Calculated properties

| crystal | case | functional | quadrupole coupling eQVzz/h of ⁷³Ge [MHz] | field-gradient asymmetry η | net spin on the atom (in its Voronoi cell) [electrons] | net s spin on the atom (in its PAW sphere) [electrons] | net p spin on the atom (in its PAW sphere) [electrons] | net d spin on the atom (in its PAW sphere) [electrons] |
|---|---|---|---|---|---|---|---|---|
| argutite (germania) | Zn substituting for Ge, charge +1, spin 3/2, about C2h symmetry, nucleus: Ge with 6 O at 1.82 to 1.93 Å, 1.93 Å from the atom with the most spin, mean of 2 alike | HSE | 19.6 | 0.28 | -0.009 | -0.005 | -0.009 | -0.001 |